First-principles data

PBEsol ΔSCF on r2SCAN+rVV10 geometries run on α-cristobalite SiO2(101) with 4.9 single silanols per nm², Fe atom (in C4FeO4; bonded to 4 C, and to O of the surface) of the adsorbed product of the step Fe(CO)5 → Fe(CO)4* + CO, coverage 0.61 per nm² (remark: its lab check passed, but had no case like this; its calibration, in a metal, may not carry over; the product may have lower forms; less sure, as electrons probably drifted into a level that the hole pulls down; less sure for a transition metal in a compound) finished: core-level Fe 2p3/2 binding energy (from the vacuum level of the adsorbate-free surface, calibrated to one measured line) = 714.57 eV